* CuHg₂AlS₄ (space group I4̄): ensemble Monte Carlo (on r²SCAN's valleys corrected by HSE06) average electron transit velocity for the first 50 nm traveled in a 100 kV/cm field 2.70 10⁷ cm/s, electron drift velocity vd at E = 100 kV/cm 1.16 10⁷ cm/s